## Hf1 Sn3 Te4 (I4mm, No. 107)
rVV10 results
remark: doubtful: the cell and its end members may not have kept one structure
excess enthalpy over a mechanical mixture of P4/nmm HfTe and P4/nmm SnTe: 216.9 meV/atom